Simulation summary

| formula | symmetry | method | bulk modulus [GPa] |
|---|---|---|---|
| Ba2ZnP2 | Ibam | r2SCAN+rVV10 | 47 |
| Pr2Fe2Si2C | C2/m | r2SCAN meta-GGA | 88 |
| K2Co(SeO3)2 | C2/m | r2SCAN+U | 60 |
| Ba2CuGaS4 | P21/m | r2SCAN meta-GGA | 55 |
| Sr3Ru2O9 | P-1 | r2SCAN meta-GGA | 49 |
| InSb2Se | C2/m | r2SCAN+rVV10 | 17 |
| YTaC2 | R-3m | r2SCAN meta-GGA | 221 |
| LaNbSi | P4/nmm | r2SCAN meta-GGA | 70 |
| Rh4Zn3Ge | P4/mmm | r2SCAN meta-GGA | 205 |
| Sr2Pt4GeSi3 | P-4m2 | r2SCAN meta-GGA | 124 |
| HfZrAs2S2 | Imm2 | r2SCAN meta-GGA | 110 |
| ErNi2B2C | I4/mmm | r2SCAN meta-GGA | 201 |
| ScCo5P3 | Pnma | r2SCAN meta-GGA | 215 |
| Ag9ZnIn2 | P4/mmm | r2SCAN meta-GGA | 96 |
| PdGe2Te4 | R-3m | r2SCAN+rVV10 | 37 |
| CoTi3V2(PO4)6 | P1 | r2SCAN+U | 135 |